First-principles data

* surface Pt vacancy on Pt-terminated Pt₂Si(101) (I4/mmm phase), ideal surface with the energetically preferred termination: PBEsol + transition-state theory with r2SCAN vibrations (remark: the same calculation in r2SCAN missed its lab check on pure metals' adatoms; this ideal face wouldn't be stable in equilibrium) log₁₀(D⊥ / cm² s⁻¹) of the defect at 300 °C, perpendicular to [010] -11.2
* the Si vacancy on Rh/Si-terminated B20 RhSi(100), ideal cut, lowest-energy termination: PBEsol + transition-state theory with r2SCAN vibrations (remark: the same calculation in r2SCAN missed its lab check on pure metals' adatoms) log10 defect diff. coeff. (cm²/s) at 300 °C (slower of two orthogonal in-plane axes) -17.5, stoichiometric-crystal log₁₀ of the surface mass-transport coefficient δD in cm³/s at 100 °C, along the harder of two perpendicular surface diffusion directions -47.0, stoichiometric-crystal log₁₀ of the surface mass-transport coefficient δD in cm³/s at 300 °C, along the harder of two perpendicular surface diffusion directions -34.0, stoichiometric-crystal log₁₀ of the surface mass-transport coefficient δD in cm³/s at 400 °C, along the harder of two perpendicular surface diffusion directions -30.4
* monoclinic AlAu (#11), V_Au, cell_angle_beta 92: r2SCAN + transition-state theory with r2SCAN vibrations (remark: this method missed its lab check on diffusion in compounds; a lower path may exist) log10 Dd ∥ b (defect diffusivity in cm²/s, T = 300 °C) -9.9
* Ni2Si (Pnma), Ni on Si's site paired with one Si vacancy: r2SCAN + transition-state theory with r2SCAN vibrations (remark: this method missed its lab check on diffusion in compounds; uses lower magnetic states in which it wasn't relaxed) log10 Dd ∥ b (defect diffusivity in cm²/s, T = 300 °C) -13.1
* tetragonal HfAl₃ (#139), aluminum-on-hafnium-site plus hafnium monovacancy pair, D0_22 structure: r2SCAN + transition-state theory with r2SCAN vibrations (remark: this method missed its lab check on diffusion in compounds; its lowest form is 2 × Hf vacancy plus Al interstitial; an unusually large prefactor, for which the harmonic approximation is untested) base-10 logarithm of the c-axis defect diffusivity in cm²/s at 300 °C -40.7
* the Si vacancy on Si-terminated C40 TaSi2(10-10), top atoms shifted to the lowest form found in the cut's own cell: PBEsol + transition-state theory with r2SCAN vibrations (remark: the same calculation in r2SCAN missed its lab check on pure metals' adatoms; a lower form of the defect may exist; this form of the face wouldn't be stable in equilibrium) log₁₀(D⊥ / cm² s⁻¹) of the defect at 300 °C, perpendicular to [010] -20.1
* the Y adatom on Al-terminated D019 Al3Y(10-11), ideal cut, lowest-energy termination: PBEsol + transition-state theory with r2SCAN vibrations (remark: the same calculation in r2SCAN missed its lab check on pure metals' adatoms; its lowest form is Y on Al's site plus Al adatom; a lower path may exist; this ideal face wouldn't be stable in equilibrium) log₁₀(D⊥ / cm² s⁻¹) of the defect at 300 °C, perpendicular to [010] -14.3, log10 of the mass-transfer surface diffusivity δs·Ds in cm^3/s across [010] at 100 °C, stoichiometric composition -44.6, log10 of the mass-transfer surface diffusivity δs·Ds in cm^3/s across [010] at 300 °C, stoichiometric composition -31.8, log10 of the mass-transfer surface diffusivity δs·Ds in cm^3/s across [010] at 400 °C, stoichiometric composition -28.3
* HfSi2 (Cmcm), interstitial Si: RPBE + transition-state theory with r2SCAN vibrations (remark: the same calculation in r2SCAN missed its lab check on diffusion in compounds) log10 of the defect diffusion coefficient along the a axis in cm²/s at 300 °C -8.1
* monoclinic Mo₃Al₈ (#12), Alᵢ, cell_angle_beta 101: r2SCAN + transition-state theory with r2SCAN vibrations (remark: this method missed its lab check on diffusion in compounds) log10 of the defect diffusion coefficient along the a axis in cm²/s at 300 °C -12.7
* tetragonal Ta₂Si (#140), tantalum-on-silicon-site plus silicon monovacancy pair: PBEsol + transition-state theory with r2SCAN vibrations (remark: the same calculation in r2SCAN missed its lab check on diffusion in compounds; a lower path may exist) base-10 logarithm of the point-defect diffusivity (cm²/s) at 300 °C for migration within the basal plane -54.7
* the Zr vacancy on Al/Zr-terminated L12 Zr3Al(100), top atoms shifted to the lowest form found in the cut's own cell: PBEsol + transition-state theory with r2SCAN vibrations (remark: the same calculation in r2SCAN missed its lab check on pure metals' adatoms) lg D_defect (D in cm²/s, 300 °C) -16.7, log10 of the surface mass-transport diffusivity δD (cm³/s) at 100 °C, stoichiometric crystal -52.4, log10 of the surface mass-transport diffusivity δD (cm³/s) at 300 °C, stoichiometric crystal -36.9, log10 of the surface mass-transport diffusivity δD (cm³/s) at 400 °C, stoichiometric crystal -32.6
* orthorhombic IrSi (#62), Irᵢ: RPBE + transition-state theory with r2SCAN vibrations (remark: the same calculation in r2SCAN missed its lab check on diffusion in compounds; the perfect crystal would probably distort at 0 K; a lower path may exist; the crystal distorts easily, so it may depend on the cell) base-10 logarithm of the c-axis defect diffusivity in cm²/s at 300 °C -18.5
* Pt vacancy on Al-terminated fluorite PtAl2(111), ideal surface with the energetically preferred termination: RPBE + transition-state theory with r2SCAN vibrations (remark: the same calculation in r2SCAN missed its lab check on pure metals' adatoms) lg D_defect (D in cm²/s, 300 °C) -18.4, log10 of the surface mass-transport diffusivity δD (cm³/s) at 100 °C, stoichiometric crystal -54.2, log10 of the surface mass-transport diffusivity δD (cm³/s) at 300 °C, stoichiometric crystal -38.1, log10 of the surface mass-transport diffusivity δD (cm³/s) at 400 °C, stoichiometric crystal -33.7
* orthorhombic YSi (#63), V_Si: r2SCAN + transition-state theory with r2SCAN vibrations (remark: this method missed its lab check on diffusion in compounds; uses lower magnetic states in which it wasn't relaxed) base-10 logarithm of the c-axis defect diffusivity in cm²/s at 300 °C -10.3
* atomic Ru adsorbed on the Al/Ru-terminated (112) facet of Ru₂Al₃ (structure type Os₂Al₃), ideal surface with the energetically preferred termination: RPBE + transition-state theory with r2SCAN vibrations (remark: the same calculation in r2SCAN missed its lab check on pure metals' adatoms; a lower path may exist; uses lower magnetic states in which it wasn't relaxed; this ideal face wouldn't be stable in equilibrium) log₁₀(D⊥ / cm² s⁻¹) of the defect at 300 °C, perpendicular to [1̄10] -16.1, log10 of the mass-transfer surface diffusivity δs·Ds in cm^3/s across [1̄10] at 100 °C, stoichiometric composition -45.2, log10 of the mass-transfer surface diffusivity δs·Ds in cm^3/s across [1̄10] at 300 °C, stoichiometric composition -32.7, log10 of the mass-transfer surface diffusivity δs·Ds in cm^3/s across [1̄10] at 400 °C, stoichiometric composition -29.3
* cubic ZrAl₃ (#221), V_Zr: RPBE + transition-state theory with r2SCAN vibrations (remark: the same calculation in r2SCAN missed its lab check on diffusion in compounds) base-10 logarithm of the defect diffusivity in cm²/s at 300 °C -27.3
* Al adatom on the terminating Al layer of I4/mmm-phase Al₄Ca(101), ideal surface with the energetically preferred termination: r2SCAN + transition-state theory with r2SCAN vibrations (remark: this method missed its lab check on pure metals' adatoms; this ideal face wouldn't be stable in equilibrium) log₁₀(D⊥ / cm² s⁻¹) of the defect at 300 °C, perpendicular to [010] -9.4
* orthorhombic TiSi₂ (#63), V_Ti–V_Si complex: PBEsol + transition-state theory with r2SCAN vibrations (remark: the same calculation in r2SCAN missed its lab check on diffusion in compounds; a lower path may exist) base-10 logarithm of the c-axis defect diffusivity in cm²/s at 300 °C -20.2
* rhombohedral MoAl₅ (#167), Moᵢ: RPBE + transition-state theory with r2SCAN vibrations (remark: the same calculation in r2SCAN missed its lab check on diffusion in compounds; its lowest form is Mo on Al's site plus Al interstitial; a lower path may exist) base-10 logarithm of the c-axis defect diffusivity in cm²/s at 300 °C -8.6
* VSi2 (P6222), Si vacancy: RPBE + transition-state theory with r2SCAN vibrations (remark: the same calculation in r2SCAN missed its lab check on diffusion in compounds) base-10 logarithm of the point-defect diffusivity (cm²/s) at 300 °C for migration within the basal plane -7.3
* tetragonal Hf₂Si (#140), Hfᵢ: PBEsol + transition-state theory with r2SCAN vibrations (remark: the same calculation in r2SCAN missed its lab check on diffusion in compounds; a lower path may exist) base-10 logarithm of the c-axis defect diffusivity in cm²/s at 300 °C -7.8
* surface monovacancy on fcc Ir(311), ideal bulk termination: r2SCAN + transition-state theory with r2SCAN vibrations (remark: this method missed its lab check on pure metals' adatoms) log10 D of the defect itself, not weighted by its concentration, in cm²/s at 300 °C along [01̄1] -18.0, lg(δD) for surface mass transport along [01̄1], δD in cm³/s, T = 100 °C -42.8, lg(δD) for surface mass transport along [01̄1], δD in cm³/s, T = 300 °C -31.1, lg(δD) for surface mass transport along [01̄1], δD in cm³/s, T = 400 °C -27.8
* monovacancy on the (111) surface of bcc tungsten, ideal bulk termination: PBEsol + transition-state theory with r2SCAN vibrations (remark: the same calculation in r2SCAN missed its lab check on pure metals' adatoms; this ideal face wouldn't be stable in equilibrium) lg D_defect (D in cm²/s, 300 °C) -18.9, log10[δs Ds (cm³/s)] at T = 100 °C -47.0, log10[δs Ds (cm³/s)] at T = 300 °C -33.7, log10[δs Ds (cm³/s)] at T = 400 °C -30.0
* Al adatom on Al/Cu-terminated D513 Cu2Al3(10-10), ideal surface with the energetically preferred termination: RPBE + transition-state theory with r2SCAN vibrations (remark: the same calculation in r2SCAN missed its lab check on pure metals' adatoms; this ideal face wouldn't be stable in equilibrium) log₁₀(D⊥ / cm² s⁻¹) of the defect at 300 °C, perpendicular to [010] -6.3